Computed values

According to HSE06+D3(BJ), a neutral Vac_Ta center (site 2 of 2) in orthorhombic WNbTa2S8 (Pmm2, orthorhombic) (24-atom supercell) has an electronic density of states near the Fermi level (within about 0.4 eV) of 0.378 states/eV per atom.

At the HSE level, a Cu_Fe center in L21 AlFeCo2 (1 out of 8) shows an electronic density of states near the Fermi level (within about 0.4 eV) of 0.280 states/eV per atom, an electron spin polarization in an energy window around EF of -6.09 %, a total spin moment per cell of 39.01 Bohr magnetons and a largest single-site spin moment (m_max) of 3.192 Bohr magnetons.

According to HSE, a neutral Ir_Ca center in tetragonal Sn3IrCa (I4mm, tetragonal) (25-atom supercell) has an electronic density of states near the Fermi level (within about 0.4 eV) of 0.346 states/eV per atom.

According to mBEEF, orthorhombic In3Zr5 (Cmmm, orthorhombic) has an electronic density of states near the Fermi level (within about 0.4 eV) of 0.922 states/eV per atom.

According to HSE, a neutral Vac_La center in tetragonal AlPtLaSi2 (I4mm, tetragonal) (45-atom supercell) has an electronic density of states near the Fermi level (within about 0.4 eV) of 0.267 states/eV per atom.

At the optB86b-vdW level, rhombohedral AgPtPdIrO6 (R3, rhombohedral) shows an E_f of -0.48 eV/atom.

At the PET-OMAD-S (machine-learned potential) level, cubic ZnPtHfMg (F-43m, cubic) shows an incompressibility of 131 GPa.

At the MACE-MPA-0 (machine-learned potential) level, triclinic PbSn3Li2Cl10 (P1, triclinic) (remark: doubtful: the cell and its end members may not have kept one structure) shows a LiSn2Cl5–LiPb2Cl5 mixing energy (P1 endmembers as reference) of 0.075 meV atom⁻¹.

At the GGA-PBEsol level, Ag substituting for Cu in Ti3Co2Cu3 (P-62m) (1 in 9) shows an electronic density of states near the Fermi level (within about 0.4 eV) of 0.706 states/eV per atom.

At the EV93 level, the (1 1 0) facet of cubic GaRhSb (F-43m, cubic) (10.8-Å-thick slab) shows a workfunction of 4.10 eV.

According to GGA-PBEsol, a neutral Li interstitial in Rb2RhF6 (P-3m1) (27-atom cell) has an electronic density of states near the Fermi level (within about 0.4 eV) of 0.629 states/eV per atom, an electron spin polarization in an energy window around EF of -37.38 %, a total spin moment per cell of 2 Bohr magnetons and a largest single-site spin moment (m_max) of 0.531 Bohr magnetons.

At the PBEsol+SOC level, a neutral Vac_O center (3-fold site) in β-CdUO4 (24-atom supercell) (remark: doubtful: the moment doesn't fit the electron count, so bands are partly filled on this k-mesh) shows a total spin moment per cell of 1.66 Bohr magnetons, a largest single-site spin moment (m_max) of 0.664 Bohr magnetons and a maximum absolute m_orb over all atomic sites of 0.701 Bohr magnetons.

At the LDA level, Fe5Ga (C2/m) shows an electronic density of states near the Fermi level (within about 0.4 eV) of 0.772 states/eV per atom, an electron spin polarization in an energy window around EF of -5.07 % and a largest single-site spin moment (m_max) of 2.303 Bohr magnetons.

According to PBEsol+DMFT, hexagonal VMo3S6Se2 (P-6m2, hexagonal) has a largest persistent d-electron local moment in the paramagnet of 0.516 Bohr magnetons and a highest instantaneous on-site magnetic moment of the d electrons of 1.847 Bohr magnetons.

According to r²SCAN, the (010) surface of FeBi2HfO6 (P21/c) (12.0 Å film) has an EA of 3.35 eV.

At the r²SCAN level, Ge substituting for As (site 1 of 4) in CdIn4As4Se (R3m) (1 in 16) shows a substitution energy of 1.55 eV.